Relaxed structures from a DFT study of CH3 adsorbed on Si-terminated NbSi2(10-12) precovered with 7.8 CH3 per nm²

They can include metastable forms and reference structures, such as a clean host or a free molecule. Learned potentials proposed many of the starting structures, and made any amorphous part.

A slab (C13H39Nb27Si60), relaxed in rev-vdW-DF2 with the first 45 atoms held:
139
Lattice="14.3393 0 0 -4.658 10.7008 0 0 0 25" pbc="T T F"
Si 10.837 1.617 6
Si 6.56 2.243 6.037
Si -0.275 5.184 6
Si 9.787 5.81 6.037
Si 2.952 8.751 6
Si -1.325 9.377 6.037
Si 13.782 0.504 6.487
Si 2.67 4.071 6.487
Si 5.897 7.638 6.487
Nb 8.364 0.541 6.881
Si 4.105 1.081 6.863
Nb 11.592 4.108 6.881
Si 7.332 4.648 6.863
Nb 0.479 7.674 6.881
Si 10.559 8.215 6.863
Nb 0.284 2.986 7.313
Nb 3.511 6.553 7.313
Nb 6.738 10.12 7.313
Nb 1.702 0.082 7.744
Nb 4.929 3.648 7.744
Nb 8.156 7.215 7.744
Si 9.119 3.031 7.763
Si -1.993 6.598 7.763
Si 1.234 10.165 7.763
Si 12.238 1.901 8.138
Si 1.126 5.468 8.138
Si 4.353 9.035 8.138
Si 6.803 2.023 8.588
Si 2.526 2.649 8.626
Si 10.03 5.59 8.588
Si 5.753 6.216 8.626
Si -1.082 9.157 8.588
Si 8.981 9.783 8.626
Si 9.748 0.911 9.076
Si -1.364 4.478 9.076
Si 1.863 8.045 9.076
Nb 4.331 0.947 9.47
Si 0.071 1.487 9.451
Nb 7.558 4.514 9.47
Si 3.298 5.054 9.451
Nb 10.785 8.081 9.47
Si 6.525 8.621 9.451
Nb 10.589 3.393 9.901
Nb -0.523 6.96 9.901
Nb 2.704 10.526 9.901
Nb 12.007 0.497 10.302
Si 5.094 3.415 10.313
Nb 0.881 4.057 10.332
Si 8.307 6.994 10.311
Nb 4.124 7.614 10.329
Si -2.762 10.56 10.331
Si 8.203 2.293 10.691
Si 11.392 5.856 10.68
Si 0.327 9.413 10.699
Si 2.769 2.441 11.08
Si 4.952 10.21 11.144
Si 1.757 6.664 11.185
Si 9.178 9.58 11.216
Si 12.852 3.042 11.277
Si 5.944 5.999 11.306
Si 5.685 1.272 11.782
Si 8.896 4.899 11.758
Si -2.17 8.499 11.819
Nb 6.783 8.562 11.95
Nb 0.376 1.363 12.027
Nb 3.523 4.903 12.005
Si -0.852 5.459 12.05
Si 10.392 1.908 12.126
Si 2.507 8.983 12.146
Nb 6.572 3.732 12.378
Nb 9.812 7.329 12.356
Nb 3.284 0.311 12.554
Nb 7.995 0.788 12.795
Nb 11.127 4.438 12.82
Nb 0.097 7.932 12.775
Si 12.089 0.357 12.947
Si 4.517 7.756 12.89
Si 4.313 2.728 13.239
Si 1.224 5.362 13.153
Si -3.753 9.819 13.155
Si 7.472 6.36 13.285
Si 1.866 2.873 13.614
Si 8.849 3.103 13.553
Si -2.239 6.723 13.636
Si 5.349 9.988 13.786
Si 0.864 10.227 13.756
H 3.697 5.481 14.083
H 11.663 2.967 14.336
H -1.178 4.053 14.251
C 4.138 6.501 14.279
Si 13.596 1.585 14.357
H 9.579 7.748 14.452
H 6.301 3.781 14.563
C 9.815 8.846 14.614
H 2.83 0.086 14.745
C 5.377 3.165 14.799
C 12.668 3.202 14.758
H 5.056 6.307 14.842
H 0.698 7.35 14.841
H 7.708 0.679 14.906
C 0.951 6.242 14.853
H 3.413 6.982 14.949
H 8.845 9.29 14.871
C 3.919 0.016 14.998
H 10.334 4.754 14.986
C 9.586 3.922 15.126
C 2.182 10.662 15.098
C 7.334 6.385 15.225
H 5.763 2.321 15.381
H 0.124 5.744 15.367
H 2.659 9.729 15.429
C 1.917 3.132 15.538
H 4.792 3.829 15.453
H 1.832 6.189 15.504
H 6.806 7.3 15.526
H 10.471 8.839 15.494
H 4.171 0.899 15.597
C -2.172 6.935 15.568
H -0.683 9.816 15.631
H 8.769 4.397 15.681
H 6.83 5.522 15.687
H 8.346 6.448 15.651
C 5.574 9.739 15.686
H 10.057 3.161 15.762
H 12.53 3.454 15.821
H 2.677 3.88 15.811
H 0.951 3.483 15.931
H -1.693 7.86 15.921
H 6.592 9.402 15.933
H 6.352 0.431 15.964
H 2.168 2.188 16.046
H -1.631 6.085 16.004
H 11.144 6.894 15.97
C 13.94 0.862 16.096
H 4.864 9 16.092
H 0.527 0.279 16.161
H 5.392 10.697 16.2
H 13.108 0.229 16.44
H -0.316 1.705 16.798

A slab (C13H39Nb27Si60), relaxed in rev-vdW-DF2 with the first 45 atoms held:
139
Lattice="14.3393 0 0 -4.658 10.7008 0 0 0 25" pbc="T T F"
Si 10.837 1.617 6
Si 6.56 2.243 6.037
Si -0.275 5.184 6
Si 9.787 5.81 6.037
Si 2.952 8.751 6
Si -1.325 9.377 6.037
Si 13.782 0.504 6.487
Si 2.67 4.071 6.487
Si 5.897 7.638 6.487
Nb 8.364 0.541 6.881
Si 4.105 1.081 6.863
Nb 11.592 4.108 6.881
Si 7.332 4.648 6.863
Nb 0.479 7.674 6.881
Si 10.559 8.215 6.863
Nb 0.284 2.986 7.313
Nb 3.511 6.553 7.313
Nb 6.738 10.12 7.313
Nb 1.702 0.082 7.744
Nb 4.929 3.648 7.744
Nb 8.156 7.215 7.744
Si 9.119 3.031 7.763
Si -1.993 6.598 7.763
Si 1.234 10.165 7.763
Si 12.238 1.901 8.138
Si 1.126 5.468 8.138
Si 4.353 9.035 8.138
Si 6.803 2.023 8.588
Si 2.526 2.649 8.626
Si 10.03 5.59 8.588
Si 5.753 6.216 8.626
Si -1.082 9.157 8.588
Si 8.981 9.783 8.626
Si 9.748 0.911 9.076
Si -1.364 4.478 9.076
Si 1.863 8.045 9.076
Nb 4.331 0.947 9.47
Si 0.071 1.487 9.451
Nb 7.558 4.514 9.47
Si 3.298 5.054 9.451
Nb 10.785 8.081 9.47
Si 6.525 8.621 9.451
Nb 10.589 3.393 9.901
Nb -0.523 6.96 9.901
Nb 2.704 10.526 9.901
Nb 12.015 0.488 10.31
Si 5.055 3.439 10.333
Si 8.328 7.002 10.319
Nb 4.125 7.631 10.26
Si -2.78 10.601 10.336
Nb 0.912 4.073 10.4
Si 8.196 2.281 10.694
Si 11.432 5.867 10.671
Si 0.33 9.422 10.716
Si 1.745 6.68 11.103
Si 5.979 6.017 11.22
Si 9.182 9.535 11.219
Si 4.934 10.204 11.245
Si 12.843 3.067 11.284
Si 2.648 2.48 11.498
Si 5.633 1.362 11.811
Si 8.923 4.906 11.769
Si -2.148 8.469 11.764
Nb 0.224 1.291 11.983
Nb 3.577 5.046 11.952
Si -0.758 5.446 12.042
Nb 6.754 8.515 11.963
Si 10.376 1.896 12.125
Si 2.565 9.036 12.121
Nb 6.578 3.79 12.375
Nb 9.833 7.308 12.412
Nb 3.308 0.168 12.524
Nb 7.908 0.858 12.831
Nb 11.174 4.457 12.8
Si 4.445 7.591 12.804
Nb 0.181 7.889 12.846
Si 12.1 0.379 12.946
Si 1.306 5.057 13.245
Si 7.455 6.338 13.168
Si -3.705 9.833 13.155
Si 4.231 2.91 13.341
Si -2.175 6.716 13.53
Si 0.985 10.26 13.547
Si 8.872 3.147 13.584
Si 2.482 7.076 13.972
H -1.504 4.06 14.239
Si -0.713 1.688 14.348
Si 6.245 9.337 14.306
H 9.475 0.698 14.412
H 11.445 2.844 14.422
H 6.363 4.348 14.525
H 9.546 7.764 14.478
H 3.848 9.832 14.496
C 9.91 8.838 14.618
C 6.669 5.43 14.662
C 12.45 3.157 14.768
C 4.75 10.368 14.847
C 2.971 0.172 14.861
H 7.215 1.217 14.911
H 1.099 3.245 14.947
H 5.736 5.944 14.934
H -0.243 7.982 14.928
C 1.015 4.342 15.005
H 9.006 9.36 14.952
C 6.42 0.426 15.071
H 2.169 0.898 15.068
C -1.18 7.334 15.052
C 4.08 3.113 15.251
H -2.003 9.915 15.296
H 3.841 0.483 15.45
C 9.229 3.567 15.439
H 3.989 4.194 15.431
H 0.056 4.607 15.464
H 7.35 5.412 15.524
H -3.725 8.763 15.458
H 5.625 0.995 15.565
H 9.716 4.542 15.613
H -0.846 6.471 15.644
H 3.219 2.606 15.702
H 1.82 4.698 15.66
H -1.809 7.976 15.684
H 4.992 2.778 15.767
H 12.371 3.428 15.832
H 2.176 10.399 15.78
H 9.873 2.784 15.866
C 2.844 7.121 15.854
H 7.635 7.924 15.937
H 4.651 10.526 15.933
H 8.277 3.554 15.993
C 6.822 8.658 15.99
C -0.438 1.037 16.128
H 3.218 8.123 16.121
H 0.249 0.191 16.228
H 3.611 6.388 16.151
H 1.934 6.932 16.442
H 5.945 8.17 16.45
H 12.942 0.786 16.609
H -0.008 1.881 16.695
H 7.126 9.476 16.662

A slab (C13H39Nb27Si60), relaxed in rev-vdW-DF2 with the first 45 atoms held:
139
Lattice="14.3393 0 0 -4.658 10.7008 0 0 0 25" pbc="T T F"
Si 10.837 1.617 6
Si 6.56 2.243 6.037
Si -0.275 5.184 6
Si 9.787 5.81 6.037
Si 2.952 8.751 6
Si -1.325 9.377 6.037
Si 13.782 0.504 6.487
Si 2.67 4.071 6.487
Si 5.897 7.638 6.487
Nb 8.364 0.541 6.881
Si 4.105 1.081 6.863
Nb 11.592 4.108 6.881
Si 7.332 4.648 6.863
Nb 0.479 7.674 6.881
Si 10.559 8.215 6.863
Nb 0.284 2.986 7.313
Nb 3.511 6.553 7.313
Nb 6.738 10.12 7.313
Nb 1.702 0.082 7.744
Nb 4.929 3.648 7.744
Nb 8.156 7.215 7.744
Si 9.119 3.031 7.763
Si -1.993 6.598 7.763
Si 1.234 10.165 7.763
Si 12.238 1.901 8.138
Si 1.126 5.468 8.138
Si 4.353 9.035 8.138
Si 6.803 2.023 8.588
Si 2.526 2.649 8.626
Si 10.03 5.59 8.588
Si 5.753 6.216 8.626
Si -1.082 9.157 8.588
Si 8.981 9.783 8.626
Si 9.748 0.911 9.076
Si -1.364 4.478 9.076
Si 1.863 8.045 9.076
Nb 4.331 0.947 9.47
Si 0.071 1.487 9.451
Nb 7.558 4.514 9.47
Si 3.298 5.054 9.451
Nb 10.785 8.081 9.47
Si 6.525 8.621 9.451
Nb 10.589 3.393 9.901
Nb -0.523 6.96 9.901
Nb 2.704 10.526 9.901
Nb 12.012 0.499 10.304
Si 5.077 3.45 10.315
Nb 0.891 4.044 10.258
Si 8.309 6.993 10.319
Nb 4.13 7.612 10.307
Si -2.758 10.594 10.374
Si 8.204 2.303 10.683
Si 11.449 5.854 10.68
Si 0.331 9.411 10.709
Si 2.755 2.455 11.137
Si 4.956 10.212 11.136
Si 9.154 9.557 11.229
Si 12.824 3.059 11.275
Si 5.978 6.014 11.304
Si 1.715 6.617 11.263
Si 5.652 1.33 11.763
Si 8.9 4.896 11.782
Si -2.124 8.491 11.819
Nb 3.568 4.951 11.95
Nb 6.763 8.552 11.963
Nb 0.308 1.381 12.066
Si 10.382 1.913 12.141
Si 2.52 8.998 12.117
Si -0.724 5.458 12.16
Nb 6.56 3.731 12.391
Nb 9.841 7.308 12.358
Nb 3.22 0.324 12.677
Nb 7.968 0.816 12.761
Si 1.22 4.232 12.839
Nb 11.156 4.446 12.787
Si 12.058 0.341 12.932
Si 4.475 7.682 12.875
Nb 0.14 8 12.89
Si -3.756 9.776 13.148
Si 4.253 2.759 13.272
Si 7.478 6.359 13.286
Si 1.026 10.317 13.531
Si 8.861 3.113 13.597
Si -2.175 6.679 13.672
Si 5.25 9.956 13.761
H 3.668 5.354 14.011
Si 1.736 2.213 14.059
C 3.914 6.442 14.219
H -1.271 4.034 14.268
H 9.608 7.673 14.436
Si 13.454 1.563 14.456
H 11.514 3.042 14.488
H 6.289 3.753 14.58
C 9.827 8.781 14.598
H 3.005 6.823 14.699
C 12.566 3.215 14.821
C 5.296 3.26 14.823
H 7.58 0.906 14.902
H 8.848 9.194 14.873
C 6.712 0.18 15.044
H 4.72 6.379 14.964
C -1.684 10.476 15.011
C 0.751 7.696 15.068
H -1.471 9.407 15.139
C 7.319 6.312 15.21
H 0.768 6.6 15.226
H 1.742 8.088 15.342
C 9.252 3.514 15.444
H 4.753 4.034 15.385
H 5.56 2.444 15.504
H 10.498 8.768 15.468
H 2.484 9.998 15.534
H -2.644 10.672 15.515
H 3.739 0.329 15.579
H 9.851 4.422 15.621
H 6.601 5.584 15.609
H 8.303 6.078 15.641
C -2.199 6.637 15.602
H 7.031 7.313 15.561
C 5.423 9.671 15.659
H 6.068 0.697 15.768
H 0.048 8.117 15.802
C 1.826 2.739 15.896
H 9.797 2.658 15.872
H 12.52 3.506 15.881
H -1.375 5.992 15.943
H 6.419 9.29 15.929
H 2.718 3.366 16.039
H 8.304 3.629 15.992
H 11.19 6.215 15.963
H 4.673 8.948 16.019
H -2.055 7.621 16.067
C 13.518 0.768 16.193
H 0.948 3.346 16.163
H 5.258 10.621 16.193
H 9.623 10.695 16.328
H 12.539 0.339 16.456
H 1.894 1.883 16.58
H -0.612 1.574 16.913

A slab (C13H39Nb27Si60), relaxed in rev-vdW-DF2 with the first 45 atoms held:
139
Lattice="14.3393 0 0 -4.658 10.7008 0 0 0 25" pbc="T T F"
Si 10.837 1.617 6
Si 6.56 2.243 6.037
Si -0.275 5.184 6
Si 9.787 5.81 6.037
Si 2.952 8.751 6
Si -1.325 9.377 6.037
Si 13.782 0.504 6.487
Si 2.67 4.071 6.487
Si 5.897 7.638 6.487
Nb 8.364 0.541 6.881
Si 4.105 1.081 6.863
Nb 11.592 4.108 6.881
Si 7.332 4.648 6.863
Nb 0.479 7.674 6.881
Si 10.559 8.215 6.863
Nb 0.284 2.986 7.313
Nb 3.511 6.553 7.313
Nb 6.738 10.12 7.313
Nb 1.702 0.082 7.744
Nb 4.929 3.648 7.744
Nb 8.156 7.215 7.744
Si 9.119 3.031 7.763
Si -1.993 6.598 7.763
Si 1.234 10.165 7.763
Si 12.238 1.901 8.138
Si 1.126 5.468 8.138
Si 4.353 9.035 8.138
Si 6.803 2.023 8.588
Si 2.526 2.649 8.626
Si 10.03 5.59 8.588
Si 5.753 6.216 8.626
Si -1.082 9.157 8.588
Si 8.981 9.783 8.626
Si 9.748 0.911 9.076
Si -1.364 4.478 9.076
Si 1.863 8.045 9.076
Nb 4.331 0.947 9.47
Si 0.071 1.487 9.451
Nb 7.558 4.514 9.47
Si 3.298 5.054 9.451
Nb 10.785 8.081 9.47
Si 6.525 8.621 9.451
Nb 10.589 3.393 9.901
Nb -0.523 6.96 9.901
Nb 2.704 10.526 9.901
Nb 12.012 0.499 10.304
Si 5.078 3.45 10.315
Nb 0.891 4.044 10.258
Si 8.309 6.993 10.319
Nb 4.13 7.612 10.307
Si -2.758 10.594 10.374
Si 8.204 2.303 10.683
Si 11.449 5.854 10.68
Si 0.331 9.411 10.709
Si 2.755 2.455 11.137
Si 4.956 10.212 11.136
Si 9.154 9.557 11.229
Si 12.824 3.059 11.275
Si 5.978 6.014 11.303
Si 1.715 6.616 11.263
Si 5.652 1.329 11.763
Si 8.899 4.896 11.783
Si -2.125 8.491 11.819
Nb 3.568 4.949 11.95
Nb 6.763 8.552 11.963
Nb 0.308 1.381 12.066
Si 10.382 1.913 12.141
Si 2.518 8.997 12.116
Si -0.724 5.459 12.16
Nb 6.56 3.73 12.391
Nb 9.841 7.308 12.359
Nb 3.22 0.324 12.677
Nb 7.968 0.815 12.76
Si 1.22 4.233 12.84
Nb 11.156 4.447 12.786
Si 12.058 0.341 12.931
Si 4.475 7.687 12.876
Nb 0.139 8 12.89
Si -3.756 9.776 13.149
Si 4.255 2.757 13.273
Si 7.477 6.36 13.285
Si 1.026 10.316 13.531
Si 8.863 3.111 13.598
Si -2.176 6.679 13.672
Si 5.25 9.958 13.761
H 3.745 5.341 14.007
Si 1.737 2.214 14.059
C 3.905 6.445 14.214
H -1.271 4.036 14.271
H 9.605 7.672 14.437
Si 13.454 1.564 14.456
H 11.514 3.044 14.487
H 6.289 3.758 14.58
C 9.826 8.781 14.598
H 2.96 6.783 14.652
C 12.566 3.215 14.821
C 5.3 3.257 14.823
H 7.581 0.901 14.902
H 8.848 9.195 14.873
C 6.713 0.177 15.044
H 4.683 6.429 14.993
C -1.685 10.475 15.011
C 0.749 7.696 15.069
H -1.474 9.405 15.139
C 7.317 6.308 15.208
H 0.756 6.601 15.233
H 1.742 8.082 15.343
C 9.248 3.496 15.45
H 4.754 4.025 15.392
H 5.571 2.439 15.499
H 10.498 8.767 15.468
H 2.484 9.993 15.531
H -2.644 10.672 15.515
H 3.74 0.327 15.579
H 9.843 4.404 15.639
H 6.562 5.615 15.6
H 8.287 6.021 15.638
C -2.201 6.635 15.602
H 7.08 7.319 15.566
C 5.426 9.675 15.659
H 6.071 0.692 15.771
H 0.047 8.127 15.801
H 9.797 2.638 15.87
C 1.827 2.738 15.896
H 12.518 3.505 15.882
H -1.379 5.988 15.942
H 6.413 9.271 15.926
H 2.716 3.369 16.039
H 8.298 3.598 15.998
H 11.186 6.213 15.961
H 4.66 8.972 16.025
H -2.056 7.618 16.069
C 13.521 0.767 16.192
H 0.947 3.343 16.165
H 5.285 10.63 16.19
H 9.629 10.697 16.327
H 12.543 0.333 16.452
H 1.897 1.882 16.581
H -0.615 1.573 16.913

A slab (C13H39Nb27Si60), relaxed in rev-vdW-DF2 with the first 45 atoms held:
139
Lattice="14.3393 0 0 -4.658 10.7008 0 0 0 25" pbc="T T F"
Si 10.837 1.617 6
Si 6.56 2.243 6.037
Si -0.275 5.184 6
Si 9.787 5.81 6.037
Si 2.952 8.751 6
Si -1.325 9.377 6.037
Si 13.782 0.504 6.487
Si 2.67 4.071 6.487
Si 5.897 7.638 6.487
Nb 8.364 0.541 6.881
Si 4.105 1.081 6.863
Nb 11.592 4.108 6.881
Si 7.332 4.648 6.863
Nb 0.479 7.674 6.881
Si 10.559 8.215 6.863
Nb 0.284 2.986 7.313
Nb 3.511 6.553 7.313
Nb 6.738 10.12 7.313
Nb 1.702 0.082 7.744
Nb 4.929 3.648 7.744
Nb 8.156 7.215 7.744
Si 9.119 3.031 7.763
Si -1.993 6.598 7.763
Si 1.234 10.165 7.763
Si 12.238 1.901 8.138
Si 1.126 5.468 8.138
Si 4.353 9.035 8.138
Si 6.803 2.023 8.588
Si 2.526 2.649 8.626
Si 10.03 5.59 8.588
Si 5.753 6.216 8.626
Si -1.082 9.157 8.588
Si 8.981 9.783 8.626
Si 9.748 0.911 9.076
Si -1.364 4.478 9.076
Si 1.863 8.045 9.076
Nb 4.331 0.947 9.47
Si 0.071 1.487 9.451
Nb 7.558 4.514 9.47
Si 3.298 5.054 9.451
Nb 10.785 8.081 9.47
Si 6.525 8.621 9.451
Nb 10.589 3.393 9.901
Nb -0.523 6.96 9.901
Nb 2.704 10.526 9.901
Nb 12.006 0.497 10.302
Si 5.094 3.415 10.313
Nb 0.881 4.056 10.332
Si 8.307 6.994 10.312
Nb 4.124 7.614 10.328
Si -2.762 10.56 10.331
Si 8.204 2.293 10.691
Si 11.392 5.856 10.68
Si 0.327 9.412 10.699
Si 2.769 2.441 11.08
Si 4.952 10.21 11.144
Si 1.757 6.664 11.185
Si 9.178 9.58 11.216
Si 12.852 3.042 11.277
Si 5.944 5.999 11.306
Si 5.685 1.272 11.782
Si 8.897 4.899 11.758
Si -2.169 8.5 11.819
Nb 6.783 8.562 11.95
Nb 0.376 1.364 12.027
Nb 3.523 4.903 12.005
Si 10.392 1.908 12.126
Si -0.852 5.46 12.05
Si 2.507 8.983 12.146
Nb 6.573 3.732 12.378
Nb 9.812 7.329 12.356
Nb 3.284 0.312 12.554
Nb 7.994 0.788 12.795
Nb 11.127 4.438 12.82
Nb 0.098 7.932 12.775
Si 12.089 0.356 12.947
Si 4.517 7.755 12.89
Si 4.314 2.728 13.239
Si 1.224 5.362 13.153
Si -3.753 9.819 13.155
Si 7.472 6.36 13.285
Si 1.867 2.872 13.614
Si 8.849 3.103 13.554
Si -2.239 6.723 13.637
Si 5.348 9.988 13.786
Si 0.864 10.227 13.755
H 3.694 5.481 14.082
H 11.662 2.97 14.336
H -1.178 4.055 14.255
C 4.14 6.5 14.279
Si 13.594 1.586 14.357
H 9.58 7.748 14.452
H 6.301 3.781 14.563
C 9.816 8.847 14.614
H 2.829 0.089 14.745
C 5.377 3.165 14.799
C 12.667 3.204 14.759
H 5.058 6.302 14.839
H 0.698 7.353 14.839
H 7.706 0.681 14.905
C 0.952 6.244 14.851
H 8.845 9.29 14.871
C 3.918 0.017 14.998
H 10.335 4.755 14.984
H 3.418 6.981 14.952
C 9.586 3.924 15.125
C 2.181 10.662 15.097
C 7.333 6.386 15.226
H 5.763 2.321 15.381
H 0.126 5.746 15.368
H 2.659 9.729 15.428
C 1.918 3.133 15.538
H 4.792 3.829 15.453
H 1.834 6.194 15.502
H 6.803 7.3 15.526
H 10.473 8.841 15.493
H 4.172 0.899 15.597
C -2.172 6.936 15.568
H -0.686 9.816 15.63
H 8.769 4.401 15.679
H 6.832 5.522 15.688
H 8.345 6.452 15.652
C 5.574 9.74 15.687
H 10.056 3.164 15.764
H 12.528 3.454 15.823
H 2.676 3.882 15.81
H 0.951 3.483 15.931
H -1.696 7.863 15.921
H 6.593 9.404 15.933
H 6.351 0.431 15.964
H 2.17 2.189 16.047
H -1.628 6.087 16.005
H 11.145 6.893 15.971
C 13.94 0.864 16.094
H 4.865 9.001 16.093
H 0.529 0.282 16.159
H 5.392 10.698 16.2
H 13.109 0.228 16.439
H -0.318 1.706 16.797

A slab (C12H36Nb27Si60), relaxed in rev-vdW-DF2 with the first 45 atoms held:
135
Lattice="14.3393 0 0 -4.658 10.7008 0 0 0 25" pbc="T T F"
Si 10.837 1.617 6
Si 6.56 2.243 6.037
Si -0.275 5.184 6
Si 9.787 5.81 6.037
Si 2.952 8.751 6
Si -1.325 9.377 6.037
Si 13.782 0.504 6.487
Si 2.67 4.071 6.487
Si 5.897 7.638 6.487
Nb 8.364 0.541 6.881
Si 4.105 1.081 6.863
Nb 11.592 4.108 6.881
Si 7.332 4.648 6.863
Nb 0.479 7.674 6.881
Si 10.559 8.215 6.863
Nb 0.284 2.986 7.313
Nb 3.511 6.553 7.313
Nb 6.738 10.12 7.313
Nb 1.702 0.082 7.744
Nb 4.929 3.648 7.744
Nb 8.156 7.215 7.744
Si 9.119 3.031 7.763
Si -1.993 6.598 7.763
Si 1.234 10.165 7.763
Si 12.238 1.901 8.138
Si 1.126 5.468 8.138
Si 4.353 9.035 8.138
Si 6.803 2.023 8.588
Si 2.526 2.649 8.626
Si 10.03 5.59 8.588
Si 5.753 6.216 8.626
Si -1.082 9.157 8.588
Si 8.981 9.783 8.626
Si 9.748 0.911 9.076
Si -1.364 4.478 9.076
Si 1.863 8.045 9.076
Nb 4.331 0.947 9.47
Si 0.071 1.487 9.451
Nb 7.558 4.514 9.47
Si 3.298 5.054 9.451
Nb 10.785 8.081 9.47
Si 6.525 8.621 9.451
Nb 10.589 3.393 9.901
Nb -0.523 6.96 9.901
Nb 2.704 10.526 9.901
Nb 12.009 0.493 10.305
Si 5.077 3.453 10.313
Nb 0.884 4.038 10.258
Si 8.308 6.997 10.321
Nb 4.133 7.631 10.286
Si -2.762 10.593 10.373
Si 8.203 2.301 10.682
Si 11.448 5.857 10.678
Si 0.343 9.408 10.72
Si 2.746 2.445 11.139
Si 4.949 10.194 11.136
Si 9.144 9.556 11.247
Si 12.819 3.044 11.279
Si 5.967 6.028 11.311
Si 1.734 6.626 11.265
Si 5.652 1.331 11.764
Si 8.896 4.894 11.779
Si -2.112 8.482 11.821
Nb 3.577 4.961 11.954
Nb 6.752 8.543 11.962
Nb 0.314 1.379 12.065
Si 10.373 1.899 12.149
Si -0.72 5.441 12.144
Si 2.594 8.975 12.15
Nb 6.549 3.743 12.388
Nb 9.84 7.303 12.366
Nb 3.224 0.31 12.673
Nb 7.957 0.815 12.754
Nb 11.153 4.446 12.779
Si 12.016 0.29 12.946
Si 1.253 4.266 12.85
Si 4.41 7.367 12.923
Nb 0.174 7.978 12.899
Si -3.749 9.768 13.153
Si 4.247 2.753 13.271
Si 7.451 6.346 13.282
Si 1.04 10.308 13.51
Si 8.856 3.114 13.597
Si -2.163 6.674 13.656
Si 5.07 9.72 13.695
Si 1.748 2.211 14.05
H -1.259 4.016 14.267
Si 13.426 1.535 14.435
H 9.601 7.657 14.441
H 11.508 3.043 14.451
H 6.224 3.823 14.598
C 9.842 8.764 14.603
C 12.558 3.2 14.803
C 5.215 3.363 14.831
H 7.606 0.864 14.9
H 8.872 9.188 14.894
C 6.681 0.212 15.035
C 0.982 7.57 14.979
H 2.066 7.77 15.045
C -1.629 10.455 15.005
H -1.359 9.398 15.142
C 7.109 6.329 15.172
H 0.841 6.495 15.188
H 4.645 4.196 15.268
C 9.245 3.501 15.447
H 6.024 6.286 15.35
H 10.525 8.737 15.462
H -2.596 10.604 15.512
H 3.767 0.348 15.568
H 5.426 2.61 15.603
H 9.753 4.461 15.635
C -2.091 6.683 15.583
H 7.489 7.264 15.61
C 5.268 9.54 15.6
H 2.369 10.031 15.59
H 6.036 0.814 15.687
H 7.586 5.488 15.691
H 9.873 2.691 15.85
H 0.488 8.138 15.787
C 1.813 2.696 15.896
H 12.494 3.48 15.866
H -1.288 5.995 15.888
H 6.235 9.081 15.851
H 8.299 3.503 16.012
H 11.295 6.32 15.999
H -1.863 7.664 16.02
H 4.471 8.901 16.011
H 2.714 3.301 16.073
H 5.206 10.528 16.082
C 13.506 0.742 16.174
H 0.942 3.316 16.157
H 14.318 0.02 16.319
H 12.554 0.243 16.412
H 1.845 1.824 16.562
H 13.645 1.554 16.903
